According to r²SCAN+rVV10, orthorhombic Ca2GeS4 (Fddd, #70) has an electron mass (along b) of 0.30 m_e, an electron mass (along c) of 1.2 m_e and an electron mass (along a) of 1.7 m_e.
At the r²SCAN+U level, monoclinic NiTi2O2(PO4)2 (P21/c, #14) shows an electron mass (along b) of 12 m_e and an electron mass (at 2° from the normal to the ab plane) of 15 m_e.
At the r²SCAN+U level, orthorhombic Li2CoSi2O6 (Fdd2, #43) shows an electron mass (along a) of 10 m_e and an electron mass (along c) of 46 m_e.
At the r²SCAN+U level, tetragonal RbSr2Cr2F11 (I4/mmm, #139) shows an electron mass (in the ab plane) of 7.4 m_e and an electron mass (along c) of 2.8 m_e.
According to r2SCAN, monoclinic GaV3O9 (C2/c, #15) has an electron mass (at 7° from c) of 3.3 m_e, an electron mass (at 7° from the normal to the bc plane) of 4.6 m_e and an electron mass (along b) of 5.7 m_e.
At the r²SCAN+rVV10 level, monoclinic BaPdCl6 (C2/c, #15) shows an electron mass (along b) of 1.1 m_e, an electron mass (at 2° from the normal to the ab plane) of 1.3 m_e and an electron mass (at 2° from a) of 3.5 m_e.
At the r²SCAN+rVV10 level, monoclinic C3H7N11O2 (Cc, #9) shows an electron mass (along b) of 4.7 m_e.
According to r2SCAN, monoclinic Zn2SnTa2O8 (C2/c, #15) has an electron mass (at 5° from a) of 4.4 m_e, an electron mass (along b) of 4.5 m_e and an electron mass (at 5° from the normal to the ab plane) of 7.3 m_e.
According to r2SCAN, Ag2ZrF7 (C2/c) has an electron mass (along a) of 1.8 m_e, an electron mass (along b) of 11 m_e and an electron mass (normal to the ab plane) of 29 m_e.
At the r2SCAN level, Sr3CaPa2N6 (C2/m) shows an electron mass (along c) of 0.44 m_e, an electron mass (along b) of 0.50 m_e and an electron mass (normal to the bc plane) of 1.9 m_e.
According to r²SCAN+U, TiTaV2O6 (P1) has an electron mass (at 11° from [10−1]) of 2.2 m_e, an electron mass (at 10° from [1−10]) of 4.6 m_e and an electron mass (at 3° from [011]) of 10 m_e.
At the r²SCAN+U level, rhombohedral NiTeF6 (R-3, #148) shows an electron mass (in the ab plane) of 5.2 m_e and an electron mass (along c) of 4.4 m_e.
According to r²SCAN+rVV10, orthorhombic C7H8ClNOZn (P212121, #19) has an electron mass (along b) of 3.4 m_e, an electron mass (along a) of 3.6 m_e and an electron mass (along c) of 5.2 m_e.
At the r2SCAN level, monoclinic Ba20Ga5Ir7O44 (Pm, #6) shows an electron mass (along b) of 42 m_e.
According to r²SCAN+rVV10, trigonal Rb2PbSnBi2 (P3m1, #156) has an electron mass (in the ab plane) of 0.34 m_e and an electron mass (along c) of 0.39 m_e.
At the r2SCAN level, hexagonal AuTiS2 (P63/mmc, #194) shows an electron mass (in the ab plane) of 1.3 m_e and an electron mass (along c) of 2.8 m_e.
At the r²SCAN+rVV10 level, orthorhombic Sb(SO4)F3 (P212121, #19) shows an electron mass (along b) of 0.62 m_e, an electron mass (along c) of 0.63 m_e and an electron mass (along a) of 1.0 m_e.
According to r2SCAN, tetragonal CdThV2O8 (I-4m2, #119) has an electron mass (in the ab plane) of 1.6 m_e and an electron mass (along c) of 1.6 m_e.
According to r²SCAN+rVV10, monoclinic HgCdTe2 (Cm, #8) has an electron mass (along b) of 0.039 m_e, an electron mass (at 7° from c) of 0.040 m_e and an electron mass (at 7° from the normal to the bc plane) of 0.040 m_e.
At the r2SCAN level, hexagonal Dy3CuSnS7 (P63, #173) shows an electron mass (in the ab plane) of 1.5 m_e and an electron mass (along c) of 0.37 m_e.
According to r²SCAN+rVV10, monoclinic Mg3BiSb (P21/m, #11) has an electron mass (along b) of 0.14 m_e, an electron mass (along a) of 0.73 m_e and an electron mass (normal to the ab plane) of 1.5 m_e.
At the r²SCAN+U level, monoclinic K3ZnFe2F9 (C2, #5) shows an electron mass (at 10° from [10−1]) of 0.50 m_e and an electron mass (across that direction) of 0.53 m_e.
According to r2SCAN, trigonal Cs3Y(BO3)2 (P-3m1, #164) has an electron mass (in the ab plane) of 0.74 m_e and an electron mass (along c) of 0.50 m_e.
At the r2SCAN level, monoclinic CaMg3Ta2N6 (C2/m, #12) shows an electron mass (along b) of 0.25 m_e, an electron mass (along c) of 0.34 m_e and an electron mass (normal to the bc plane) of 2.9 m_e.
At the r²SCAN+rVV10 level, rhombohedral KScIn2Br6 (R-3, #148) shows an electron mass (in the ab plane) of 4.3 m_e and an electron mass (along c) of 2.6 m_e.
At the r2SCAN level, BiMgO(AsO4) (P-1) shows an electron mass (at 19° from [10−1]) of 0.70 m_e, an electron mass (at 6° from [101]) of 0.96 m_e and an electron mass (at 5° from the normal to the ac plane) of 4.2 m_e.
According to r2SCAN, orthorhombic CsK2MgF5 (Immm, #71) has an electron mass (along c) of 0.53 m_e, an electron mass (along a) of 0.65 m_e and an electron mass (along b) of 0.66 m_e.
According to r²SCAN+rVV10, monoclinic La4N2Te2S (C2/m, #12) has an electron mass (along b) of 0.38 m_e, an electron mass (at 10° from c) of 1.0 m_e and an electron mass (at 10° from the normal to the bc plane) of 7.8 m_e.
At the r2SCAN level, monoclinic Y2ZnPdO6 (P21/c, #14) shows an electron mass (along b) of 1.7 m_e, an electron mass (at 5° from the normal to the ab plane) of 2.3 m_e and an electron mass (at 5° from a) of 3.8 m_e.
At the r²SCAN+rVV10 level, orthorhombic BaLaAuTeSe2 (Cmcm, #63) shows an electron mass (along a) of 0.50 m_e, an electron mass (along c) of 1.2 m_e and an electron mass (along b) of 1.3 m_e.
According to r²SCAN+rVV10, Tl3LaPu2Se6 (C2/m) has an electron mass (along a) of 12 m_e and an electron mass (along b) of 39 m_e.
According to r2SCAN, orthorhombic CoAsTe (Pbca, #61) has an electron mass (along b) of 0.70 m_e, an electron mass (along a) of 1.4 m_e and an electron mass (along c) of 2.2 m_e.